First-principles data

1. gaseous RhCp(vtms)(CO), name: carbonyl(cyclopentadienyl)(vinyltrimethylsilane)rhodium: ωB97M-V//ωB97X-D3(BJ) weight of C-centered 2p orbitals in the relaxed anion's excess-electron orbital 39 %, weight of Rh-centered 4d orbitals in the relaxed anion's excess-electron orbital 38 %, weight of C-centered 2s orbitals in the relaxed anion's excess-electron orbital 10 %, weight of O-centered 2p orbitals in the relaxed anion's excess-electron orbital 8 %, proportion of the added electron's orbital lying outside the occupied shells of the free atoms at the optimized anion geometry 6 %, root-mean-square (RMS) radius of the orbital occupied by the extra electron in the geometry-optimized anion 2.2 Å
2. gaseous W(CO)4(py), name: tetracarbonyl(pyridine)tungsten: ωB97M-V//ωB97X-D3(BJ) weight of C-centered 2p orbitals in the relaxed anion's excess-electron orbital 68 %, weight of N-centered 2p orbitals in the relaxed anion's excess-electron orbital 19 %, weight of W-centered 5d orbitals in the relaxed anion's excess-electron orbital 6 %, root-mean-square (RMS) radius of the orbital occupied by the extra electron in the geometry-optimized anion 2.2 Å